Compound	System	Functional	Remark	Bader charge of the reacting Al atom at the transition state [e]	Bader charge of the reacting C atom at the transition state [e]
adsorbate-free Co(0001)	reaction AlMe2(OiPr) → AlMe(OiPr)* + Me* (dissociative adsorption), 0.84 nm² cell	r2SCAN+rVV10	the saddle covers only a later part of the step	2.23	-0.45